Computed values

Compound; Space group; System; Functional; Result
ZnGe2SnTe5; P3m1, #156; -; rSCAN; calculated VBM–CBM gap 0.0 eV
Ta2Mo3Co3; Amm2, #38; P = 2.5 GPa; PET-OMat-S (machine-learned potential); cell volume per atom 14 Å^3/atom
Sm2Co3Ga9; Cmcm, #63; -; DFT (PBE); cell volume per atom 16 Å^3/atom
InNaO; P4/mmm, #123; ε_biax = +0.75% in the (110) plane; DFT (PBEsol); "lattice constant a 3.352 Å; cell length c 4.478 Å; theoretical density 5.077 g/cc; average nearest-neighbor distance 2.278 Å; minimum distance from Na to its nearest neighbors 2.355 Å; maximum first-shell bond length around sodium 2.384 Å"